First-principles data

(0001)-oriented wurtzite Al0.67Sc0.33N between short-circuited titanium-terminated TiN(111) electrodes, 8 cation planes thick, ordered alloy with zigzag chains of the rarer cation, rock-salt TiN strained to fit the film, abrupt single-domain model, with Hf in place of all the outermost cations at its top interface, polarized away from the top interface | PBEsol with a finer k-mesh on r2SCAN+rVV10 geometries (remark: the same calculation in HSE06 missed its lab check; the electrode is strained by up to 5.6%) | electron Schottky barrier height with polarization pointing away from the interface 0.57 eV | electron barrier height for polarization directed toward the interface 1.55 eV | depth of the valence-band maximum below the electrode Fermi level (P away from the interface) 2.37 eV | hole barrier height for polarization directed toward the interface 1.39 eV
short-circuited Mo(110)/Hf0.5Zr0.5O2(001)/Mo(110) capacitor with a polar Pca2_1 film, 8 cation planes thick, ordered alloy, bcc Mo strained to fit the film, abrupt single-domain model, polarization counted from cubic fluorite, with Zr in place of all the outermost cations at its top interface, polarized away from the top interface | PBEsol on r2SCAN+rVV10 geometries (remark: the same calculation in HSE06 missed its lab check) | electron Schottky barrier height with polarization pointing away from the interface 1.55 eV | electron barrier height for polarization directed toward the interface 1.27 eV | depth of the valence-band maximum below the electrode Fermi level (P away from the interface) 2.49 eV | hole barrier height for polarization directed toward the interface 2.77 eV
polar Pca2_1 HfO2(001) slab between the Ti faces of two TiN(111) electrodes shorted together, 8 cation planes thick, rock-salt TiN strained to fit the film, abrupt single-domain model, polarization counted from cubic fluorite, with 1 O added for each outermost cation at its top interface, polarized away from the top interface | TASK on r2SCAN+rVV10 geometries (remark: the same calculation in HSE06 missed its lab check) | electron Schottky barrier height with polarization pointing away from the interface 2.00 eV | electron barrier height for polarization directed toward the interface 1.71 eV | depth of the valence-band maximum below the electrode Fermi level (P away from the interface) 3.82 eV | hole barrier height for polarization directed toward the interface 4.12 eV